[HSE12s] RhTi3 in No. 225 (remark: not the ground state; doubtful: the cells may be in different spin or electronic states, so their differences needn't come from the stated change): total magnetic moment per atom = 0.78 μB/atom
[r²SCAN+rVV10] gamma′-AlNi3 in No. 221, (110)-plane biaxial strain: +1.2%: total magnetic moment per atom = 0.22 μB/atom [experiment: unstrained AlNi3 (Pm-3m): saturation moment per atom 0.0563 μB (magnetization measurement)]